* UPO₄F [Pnma, No. 62]: r2SCAN+U average U Bader charge 2.85 e, average P Bader charge 3.89 e, average O Bader charge -1.50 e, average F Bader charge -0.76 e
* intermetallic Pd₇Cu₄Au [P-3m1, No. 164]: r2SCAN meta-GGA average Pd Bader charge -0.12 e, average Cu Bader charge 0.27 e, average Au Bader charge -0.21 e
* K₃Ce₂TiS₆ (potassium cerium titanium sulfide) [C2/m, No. 12]: r2SCAN+rVV10 average K Bader charge 0.80 e, average Ce Bader charge 1.86 e, average Ti Bader charge 1.75 e, average S Bader charge -1.31 e
* ScHf6Zr [Amm2]: r2SCAN meta-GGA average Sc Bader charge 1.24 e, average Hf Bader charge -0.26 e, average Zr Bader charge 0.31 e
* SmTe₂ (samarium telluride) [P4/nmm, No. 129]: r2SCAN+rVV10 average Sm Bader charge 1.73 e, average Te Bader charge -0.86 e
* intermetallic LaMg₂Sn₂ [I4/mmm, No. 139]: r2SCAN meta-GGA average La Bader charge 1.44 e, average Mg Bader charge 1.46 e, average Sn Bader charge -2.18 e
* intermetallic CrPd₁₅Cu₄ [P4/mmm, No. 123]: r2SCAN meta-GGA average Cr Bader charge 1.04 e, average Pd Bader charge -0.15 e, average Cu Bader charge 0.31 e
* FeGe (iron germanide) [Pnma, No. 62]: r2SCAN meta-GGA average Fe Bader charge 0.21 e, average Ge Bader charge -0.21 e
* intermetallic V₅Ga [Cmmm, No. 65]: r2SCAN meta-GGA average V Bader charge 0.19 e, average Ga Bader charge -0.97 e
* Y₂Zn₂Si₃ (yttrium zinc silicide) [Cmcm, No. 63]: r2SCAN meta-GGA average Y Bader charge 1.59 e, average Zn Bader charge -0.15 e, average Si Bader charge -0.96 e
* Rb₈As₂Se [Immm, No. 71]: r2SCAN+rVV10 average Rb Bader charge 0.69 e, average As Bader charge -2.00 e, average Se Bader charge -1.54 e
* intermetallic LaMn₂Rh₃ [P6/mmm, No. 191]: r2SCAN meta-GGA average La Bader charge 1.55 e, average Mn Bader charge 0.58 e, average Rh Bader charge -0.91 e
* Co₂CaSiC [Cmcm, No. 63]: r2SCAN meta-GGA average Ca Bader charge 1.39 e, average Co Bader charge -0.16 e, average Si Bader charge -0.07 e, average C Bader charge -1.01 e
* intermetallic MgIrAl₂ [Cmcm, No. 63]: r2SCAN meta-GGA average Mg Bader charge 1.60 e, average Ir Bader charge -4.45 e, average Al Bader charge 1.43 e
* NiCaGe₂O₆ [P2₁/c, No. 14]: r2SCAN+U average Ca Bader charge 1.65 e, average Ni Bader charge 1.36 e, average Ge Bader charge 2.46 e, average O Bader charge -1.32 e
* intermetallic Ti₂Rh₃Sn [P-3m1, No. 164]: r2SCAN meta-GGA average Ti Bader charge 1.51 e, average Rh Bader charge -1.10 e, average Sn Bader charge 0.29 e
* Ba₄PtSi₃ (barium platinum silicide) [Pmm2, No. 25]: r2SCAN meta-GGA average Ba Bader charge 1.14 e, average Pt Bader charge -1.93 e, average Si Bader charge -0.87 e
* SrSeO₃ [P2₁/m, No. 11]: r2SCAN meta-GGA average Sr Bader charge 1.69 e, average Se Bader charge 1.99 e, average O Bader charge -1.23 e
* La7Pt2Au2 [Imm2]: r2SCAN meta-GGA average La Bader charge 1.13 e, average Pt Bader charge -2.04 e, average Au Bader charge -1.93 e
* Mg3Ta2O8 [C2/c]: r2SCAN meta-GGA average Mg Bader charge 1.76 e, average Ta Bader charge 3.03 e, average O Bader charge -1.42 e
* intermetallic Sr₃In₂Sn₉ [Immm, No. 71]: r2SCAN meta-GGA average Sr Bader charge 1.38 e, average In Bader charge -0.14 e, average Sn Bader charge -0.43 e
* Y₂HfO₅ (yttrium hafnium oxide) [Pnma, No. 62]: r2SCAN meta-GGA average Y Bader charge 2.25 e, average Hf Bader charge 2.68 e, average O Bader charge -1.44 e
* In₂Ba₂As₂P [C2/m, No. 12]: r2SCAN+rVV10 average Ba Bader charge 1.36 e, average In Bader charge 0.54 e, average As Bader charge -1.19 e, average P Bader charge -1.41 e
* LaScS₃ (lanthanum scandium sulfide) [Pnma, No. 62]: r2SCAN meta-GGA average La Bader charge 1.97 e, average Sc Bader charge 1.88 e, average S Bader charge -1.28 e